Computed values

formula, symmetry, method, E_form [eV atom⁻¹]
monoclinic AgClF, #14, HSE06, -0.75